Simulation summary

At the CCSD(T)//PBE0-D3(BJ) level, the gas-phase reaction SnI4 + H2S → SnI3(SH) + HI (remark: not checked against measurements; the barrier from the reactants' complex may be much higher) shows a ΔH‡ (298 K), one step, relative to separated reactants of 103.2 kJ/mol.